Crystal, Symmetry, System, Method, Remark, "E_b,n (classical, CC diagram, q = 0 before capture) [eV]", "Activation barrier for capture of an electron at charge 0, Marcus model [eV]"
monoclinic HfO2, P21/c, "defect pair of N replacing O and a vacancy on the O sublattice, first O site 4-coordinate by Hf, mean 2.20 Å, second O site 4-coordinate by Hf, mean 2.20 Å, spin-only moments 1 μB (charge 0) and 0 μB (charge -1), charge 0 in a higher-lying local minimum", HISS, "such barriers missed their lab check, and real ones can be far lower", 0.23, 0.21